Computed values

Formula, Case, Functional, Remark, Transition level above valence band of amorphous HfO2 (+1/0) [eV]
an O vacancy with 2 Al in place of 2 Hf beside it near the interface of amorphous HfO2 on amorphous SiO2, 1.2 Å into the amorphous HfO2 from interface 1, HSE06 hybrid DFT, one site in one model; one charge is only metastable; the glass itself may hold the carrier; includes a wider rearrangement of the stack; this method missed its lab check, -0.70
near-interface oxygen vacancy in a-HfO₂/a-Al₂O₃, 0.9 Å into the a-Al₂O₃ from interface 1, r2SCAN meta-GGA, one site in one model; a metastable level in HSE06; the same calculation in HSE06 missed its lab check, 2.66